First-principles data

Formula & Space group & Method & Result \\
\hline
Rb$_{2}$Pb$_{2}$Se$_{2}$S & No. 12 & r²SCAN+rVV10 & field gradient Vzz (Se) 8.94 ×10²¹ V/m²; field gradient's asymmetry (Se) 0.03; field gradient Vzz (S) 8.50 ×10²¹ V/m²; field gradient's asymmetry (S) 0.48; quadrupole coupling size (S) 14.3 MHz; highest NQR line (S) 7.40 MHz \\
C$_{6}$H$_{8}$Cl$_{4}$N$_{4}$Pd & No. 14 & r²SCAN+rVV10 & elastic constant (C11) 39.4 GPa; elastic constant (C12) 18.3 GPa; elastic constant (C13) 39.9 GPa; elastic constant (C22) 30.4 GPa; elastic constant (C23) 15.9 GPa; elastic constant (C33) 54.8 GPa \\
SrZnV(PO$_{4}$)$_{2}$ & No. 2 & r²SCAN+U & elastic constant (C44) 56.5 GPa; elastic constant (C55) 43.9 GPa; elastic constant (C66) 48.4 GPa; elastic constant (C14) 16.7 GPa; elastic constant (C15) 17.5 GPa; elastic constant (C16) 7.8 GPa \\
SrCaGa$_{2}$Sn$_{2}$ & No. 194 & r2SCAN & formation energy -0.59 eV per atom \\